Computed values

* orthorhombic Ca₂ZnP₂ in Cmc2₁: DFT (r2SCAN) energy of formation -1.16 eV/atom